HSE06 hybrid DFT predicts that the trigonal Cu₃NiSr₂Si₂(112̄0) surface in P3m1 (6.1 Å slab) has an E_vac − E_F of 3.32 eV.
DFT-LDA predicts that monoclinic NbAuS₃ in P2₁/m has a D(E) averaged from about 0.2 eV below to about 0.2 eV above E_F of 0.089 states/eV per atom.
PET-MAD-S 1.6 (machine-learned potential) predicts that In substituting for Al (5-fold site) in YAg2Al2 in Cmme (1 in 12) has a substitution energy E_sub of 0.13 eV.
HSE06 hybrid DFT gives the tetragonal Mn₂YB₂(100) surface in I4/mmm (6.9 Å slab) (remark: doubtful) an E_vac − E_F of 3.71 eV.
DFT (PBEsol) predicts that the (101) surface of PdIn4 in P4/nbm (6.4 Å film) has an average nearest-neighbor distance of 2.706 Å, a film thickness measured between the outermost atomic centers of 5.026 Å and a smallest interatomic separation of 2.665 Å.
SOGGA predicts that the (010) surface of Zr3Ti2N5 in Immm (4.4 Å film) (remark: doubtful: it includes the strain energy of another functional's geometry) has a surface energy σ of 1.65 J m⁻².
DFT-LDA gives TaSe2 in P-6m2 a D(E) averaged from about 0.4 eV below to about 0.4 eV above E_F of 0.674 states/eV per atom.
HSE06 hybrid DFT gives a (001) surface slab of Nb₂Ta₈Zr (~7 Å thick, indexed on the ordered crystal's axes, outermost Ta replaced by V) a calculated E_gap of 0.00 eV.
rev-vdW-DF2 predicts that a neutral iridium vacancy in tetragonal Al₈Cu₂IrRu in P422 (48-atom supercell, elemental reference states) (remark: doubtful: it includes the strain energy of another functional's geometry) has an E_form of 2.23 eV.
DFT (PBEsol) gives the L21 SnCo₂Ti(110) surface (4.2 Å slab) a D(E) averaged from about 0.2 eV below to about 0.2 eV above E_F of 1.043 states/eV per atom and a maximum atom-resolved spin moment of 0.000 μB.
DFT-LDA predicts that hexagonal Hg₂Yb in P6/mmm (remark: doubtful: it includes the strain energy of another functional's geometry) has an enthalpy of formation of -0.68 eV/atom.
MACE-MPA-0 (machine-learned potential) predicts that the tetragonal TiTe₄(110) surface in P4/mcc (13.7 Å slab) has a surface energy σ of 0.18 J m⁻².